rev-vdW-DF2 predicts that HfTeSe (P3m1) has a ΔEf of -1.07 eV per atom.
r2SCAN+rVV10 gives Sr3Ir (Cmcm) a ΔEf of -0.14 eV per atom.
DFT-r2SCAN gives intermetallic Fe11Ir5 (P4/mmm, No. 123) a ΔEf of -0.17 eV per atom.
r2SCAN+rVV10 predicts that In2AgSbTe2 (Cm, No. 8) has a ΔEf of -0.27 eV per atom.
r2SCAN+rVV10 predicts that ZrBr (zirconium monobromide) (R-3m, No. 166) has a ΔEf of -1.18 eV per atom.
DFT-r2SCAN predicts that Zn2As2O7 (zinc pyroarsenate) (C2/m, No. 12) has a ΔEf of -1.47 eV per atom.
r2SCAN+U predicts that Sr16Ni15OsO48 (Cm) has a ΔEf of -1.88 eV per atom.
DFT-HSE06 gives ZrOTe (P4/nmm, No. 129) a ΔEf of -2.30 eV per atom.
r2SCAN+rVV10 predicts that Nd5AgTe4 (Immm) has a ΔEf of -1.39 eV per atom.
DFT-r2SCAN predicts that Na3SiO3(NH2) (P-1) has a ΔEf of -1.71 eV per atom.
DFT-r2SCAN gives Tl2SnSb (thallium tin antimonide) (P4mm, No. 99) a ΔEf of 0.03 eV per atom.
Experiment gives NbO2 (I41/a) a formation enthalpy of -795 kJ/mol, or -2.747 eV/atom (298 K). r2SCANh gives alpha-NbO2 (I41/a) a ΔEf of -2.81 eV per atom.
DFT-r2SCAN predicts that intermetallic Ba2Ag5Al5 (Amm2, No. 38) has a ΔEf of -0.31 eV per atom.
Experimentally, OsSi2 (Cmce) has a formation enthalpy of -114.7 kJ/mol. r2SCAN+rVV10 gives OsSi2 (osmium disilicide) (Cmce, No. 64) a ΔEf of -0.48 eV per atom.
DFT-r2SCAN predicts that intermetallic Ti4TaIr (C2/m, No. 12) has a ΔEf of -0.39 eV per atom.
DFT-r2SCAN predicts that Hf4NbN5 (R3m) has a ΔEf of -1.74 eV per atom.